Calculations on a pair made of an oxygen vacancy defect and a scandium substitutional on hafnium (Vac$_{\mathrm{O}}$–Sc$_{\mathrm{Hf}}$) in HfZrO$_{4}$ (HZO) in Pc, #7 (polar orthorhombic phase, Hf and Zr in alternate (001) planes, charge 0, spin 1/2, on the O site with 2 Hf and 1 Zr at a mean 2.11 Å, about C1 symmetry, nucleus: Zr with 6 O at 2.02 to 2.22 Å, with the most spin) with HSE06 yield a f-orbital spin population in the atom's PAW sphere of 0.001 electrons.